Computed values

When Sr2AgAuPSb (Cm) is calculated with GGA-PBEsol, the calculated band gap E_g is 0.00 eV.